DFT results

* tetragonal Pd5CdP [P4/mmm], neutral Cd vacancy defect, 28-atom cell: DFT-PBEsol density of states within about 0.4 eV of the Fermi level 0.552 states/eV per atom
* CsAgCl2 [P4/nmm], neutral Cu interstitial, 32-atom cell: HLE17 (remark: doubtful: the moment doesn't fit the electron count, so bands are partly filled on this k-mesh) net spin moment of the cell 0.501 μB, largest spin moment on one atom 0.031 μB
* orthorhombic NbW3S2Se6 [Imm2], neutral antisite Se on the W sublattice (next to 4 S and 2 Se), 24-atom cell: DFT (LDA) density of states within about 0.4 eV of the Fermi level 0.243 states/eV per atom
* monoclinic Fe3Pt2Pd [P2/m]: mTASK magnetic moment 1.8 μB per atom
* Pb5SSe4 [I4/m], (001) surface, 12.1 Å film: N12 electron affinity 3.0 eV
* tetragonal TiMo2 [I4/mmm], (110) surface plane, 11.0 Å film: DFT-HSE06 (remark: doubtful: it includes the strain energy of another functional's geometry) surface energy 2.7 J/m²
* monoclinic FrAg2CuTeS [Cm]: DFT-PBEsol hole mass (harmonic mean over directions) 0.542 m_e, energy of mixing from FrAg2CuTe2 and FrAg2CuS2 in the C2/m structure 4.365 meV/atom
* monoclinic HfSeTe [P2/m]: rev-vdW-DF2 volume 28 Å³ per atom
* orthorhombic RbAgO2 [Cmcm], Cl-for-O substitution, 1 in 16: DFT-r2SCAN net spin moment of the cell 1 μB, largest spin moment on one atom 0.363 μB
* orthorhombic Zr3AlO [Cmcm], neutral Zr vacancy defect (15-fold site), 30-atom cell, from the pure elements: DFT (LDA) (remark: doubtful: it includes the strain energy of another functional's geometry) formation energy 2.9 eV
* rhombohedral Sc4IrCu2Al [R-3m]: HISS density of states within about 0.4 eV of the Fermi level 0.452 states/eV per atom
* hexagonal MnIr3 [P6_3/mmc]: DFT-r2SCAN (remark: not the ground state) density 18.85 g/cm³, mean distance to the nearest neighbour 2.664 Å, lattice constant a 5.451 Å, lattice constant c 4.326 Å, mean distance from Mn to its 12 nearest neighbours 2.695 Å
* monoclinic InGa3N2As2 [Pm], neutral As vacancy defect (next to 4 Ga), 32-atom cell: r2SCAN+SOC density of states within about 0.4 eV of the Fermi level 0.088 states/eV per atom
* tetragonal FeNi2W [P4/mmm], Mn-for-Fe substitution, 12.5% Mn: DFT-r2SCAN lattice constant a 3.501 Å, lattice constant c 3.758 Å, mean distance from the doped site to its 12 nearest neighbours 2.541 Å, change in volume per atom 0.128 %
* anti-ReO3 cuprous nitride, Ga-for-Cu substitution, 1 in 24: DFT-HSE06 computed gap between filled and empty levels 0.195 eV
* trigonal Sc2Pd3Al [P-3m1]: r2SCAN+D3(BJ) density of states within about 0.4 eV of the Fermi level 0.519 states/eV per atom
* monoclinic CaNi3Sb2 [C2/m], (100) surface plane, 7.1 Å film: PBEsol+DMFT computed band gap 0.0 eV
* Cd3Zn2Te5 [Cm]: PET-OMAD-S (machine-learned potential) shear modulus (Hill average) 16.87 GPa, Young's modulus (Hill average) 44.79 GPa, Poisson's ratio (Hill average) 0.327, longitudinal speed of sound in a polycrystal 3.362 km/s, transverse speed of sound in a polycrystal 1.704 km/s, elastic Debye temperature 179.8 K
* Zr3Ti2Zn, thin (110)-oriented layer, about 9 Å thick, with V for the outermost Ti: HSE12s work function 3.9 eV
* tetragonal Ir3PtGa4 [P4/mmm], (110) surface plane, 10.3 Å film: HISS (remark: doubtful: it includes the strain energy of another functional's geometry) surface energy 1.8 J/m²
* tetragonal Y4AuAl3 [P4/mmm]: DFT-PBEsol lowest optical phonon at the zone centre (negative if imaginary) 55.25 cm⁻¹
* monoclinic In2Ga2AsSb3 [Pm], neutral As self-interstitial, 32-atom cell, from the pure elements: MS1 (remark: doubtful: it includes the strain energy of another functional's geometry) formation energy 1.4 eV
* NaBi3O4Br2 [Amm2], (110) surface, 5.9 Å film: DFT-r2SCAN surface energy 0.6 J/m²
* L10 iron platinum [P4/mmm], Zn-for-Fe substitution, 25% Zn: DFT-PBEsol density of states within about 0.4 eV of the Fermi level 0.802 states/eV per atom, spin polarisation near the Fermi level -49.93 %, net spin moment of the cell 10.2 μB, largest spin moment on one atom 3.071 μB
* orthorhombic NbVO4 [Cmcm]: DFT-r2SCAN magnetic moment 0.3 μB per atom
* Fe8N, thin (101)-oriented layer, about 8 Å thick, with Al for the outermost Fe: optPBE-vdW magnetic moment 1.7 μB per atom
* monoclinic Ta2WMo2Si3 [C2/c], Hf-for-Ta substitution, 1 in 8: r2SCAN+SOC density of states within about 0.4 eV of the Fermi level 0.470 states/eV per atom
* baddeleyite-type titania: DFT-PBEsol lattice constant a 4.780 Å, lattice constant b 4.861 Å, lattice constant c 5.002 Å, β of the conventional cell 100.1 °
* trigonal HfZrCS [P-3m1], Br-for-S substitution, 1 in 8: DFT-r2SCAN lattice constant a 3.410 Å, lattice constant c 12.20 Å, mean distance from the doped site to its 6 nearest neighbours 2.778 Å, change in volume per atom 1.175 %
* monoclinic Ba2Pd2Se3S [Pm]: PET-OMat-S+D3(BJ) (machine-learned potential) formation energy -1.2 eV per atom
* Ca2MnI6, Cu-for-Mn substitution in a sheet, 1 in 4: DFT-HSE06 (remark: doubtful: the cell's symmetry or starting geometry may have kept it from a lower structure) electron affinity 5.8 eV
* tetragonal TiRu4Al3 [I4/mmm], neutral Ti vacancy defect, 32-atom cell: mBEEF density of states within about 0.4 eV of the Fermi level 0.822 states/eV per atom